According to r2SCAN+rVV10, a freestanding (101̄0)-oriented film of wurtzite ZnO (P63mc, 6 cation layers thick) (2×1 cell, bare, 1 Mg_Zn per 34 Å² cell, dopants in the second cation layer) (remark: not checked against measurements) has a solution energy (taking up rock-salt MgO and giving off wurtzite ZnO) of 0.252 eV per Mg and a Δ(E_vac,near − E_vac,far) on doping (faces near to and far from the dopants) of 0.01 eV. At the LDA on r2SCAN+rVV10 geometries level, a free-standing β-Ga₂O₃ (100) slab (C2/m phase) with 6 cation layers (indexing cell 12.2 × 3.0 × 5.8 Å, 2×1 surface supercell, bare faces, 2 Mg-for-Ga and 1 O vacancy per 35 Å² cell, dopants in the surface cation layer) (remark: not checked against measurements) shows a solution energy (taking up rock-salt MgO and giving off β-Ga2O3) of 0.640 eV per Mg and a Δ(E_vac,near − E_vac,far) on doping (faces near to and far from the dopants) of -0.31 eV. According to r2SCAN on r2SCAN+rVV10 geometries, an unsupported 6-cation-layer Hf₀.₅Zr₀.₅O₂ (001) slab cleaved from the monoclinic P21/c phase (Hf and Zr planes in alternation, 2×1 cell, bare slab, 1 Mg substituted for Hf and 1 O vacancy per 53 Å² cell, dopants in the surface cation layer of the pre-doping lower-vacuum-level face) (remark: not checked against measurements) has a solution energy of magnesium for host + rock-salt MgO → Mg-doped host + monoclinic HfO₂ of -0.009 eV per Mg and a change in vacuum level difference upon doping (initially higher-E_vac face minus initially lower-E_vac face) of 0.59 eV.